Computed values

Q: What does r2SCAN+rVV10 give for a LaOCl/PtTe$_2$ heterobilayer?
A: The interlayer binding energy is 11.6 meV/Å^2, the d$_{interlayer}$ is 3.54 angstrom and the interface dipole Δ is -0.110 eV.

Task: estimate the a dielectric-dependent hybrid + spin-orbit coupling result for β-AlGaO3/β-Al1.5Ga0.5O3 on β-AlGaO3(−201) (remark: this method failed a lab check: barrier for holes).
Answer: band offset VBM(β-AlGaO$_3$) − VBM(β-Al$_{1.5}$Ga$_{0.5}$O$_3$) 0.203 eV

Q: What does r2SCAN+rVV10 with HSE06 band edges give for the tetragonal BaCu$_2$O$_2$(112)/anti-Ruddlesden-Popper Ca$_4$P$_2$O(101) heterointerface?
A: The band offset VBM(BaCu$_2$O$_2$) − VBM(Ca$_4$P$_2$O) is -1.30 eV and the band offset CBM(BaCu$_2$O$_2$) − CBM(Ca$_4$P$_2$O) is -0.749 eV.

Task: estimate the r2SCAN+rVV10 with HSE06 band edges result for the tetragonal K$_2$HgO$_2$(110)/monoclinic Ta$_2$O$_5$(100) heterointerface.
Answer: band offset VBM(K$_2$HgO$_2$) − VBM(Ta$_2$O$_5$) 0.674 eV and band offset CBM(K$_2$HgO$_2$) − CBM(Ta$_2$O$_5$) -0.725 eV